* Sn4Mn (space group Fmmm, #69): r²SCAN density of states within about 0.4 eV of the Fermi level 0.450 states/eV per atom, largest spin moment on one atom 3.224 μB
* Cu2CoBr4 (space group I-42m), (101) surface, 4.9 Å film: HSE electron affinity 3.63 eV
* IrTiGe (space group P-6m2, #187): v2-sregTM density of states within about 0.2 eV of the Fermi level 0.680 states/eV per atom, mean Fermi velocity 4.158 10⁵ m/s
* Au2Rb5KBr4 (space group C2/m, #12): r²SCAN bulk modulus 13 GPa
* Al2Sc2GaN5 (space group C2/m, #12): r²SCAN mean distance from Ga to its 6 nearest neighbours 2.153 Å
* NaCdAs (space group F-43m), (110) surface, 18.4 Å film: HISS electron affinity 3.26 eV
* CuIn4AlSe8 (space group P-42m): optB88-vdW elastic constant C33 45.49 GPa, elastic constant C44 22.95 GPa, Poisson's ratio (Hill average) 0.288
* Hg3Zn3SeTe5 (space group Pm), Au substituting for Hg (site 3 of 3), 1 in 6: N12 (remark: doubtful) net spin moment of the cell 0.381 μB, largest spin moment on one atom 0.046 μB
* Cd3Pb4TeS2Se4 (space group Cm, #8): MS-B86bl (remark: doubtful: it includes the strain energy of another functional's geometry) formation energy -0.40 eV per atom
* Zr5CN4(010) (space group Immm, #71), thickness t = 4.6 Å: r²SCAN work function 2.43 eV
* Ag4Cu3Pd3 (space group Cmmm): r²SCAN mean distance from Pd to its 12 nearest neighbours 2.751 Å
* In2Rh(111) (space group Fm-3m, #225), thickness t = 7.2 Å: HSE density of states within about 0.2 eV of the Fermi level 0.579 states/eV per atom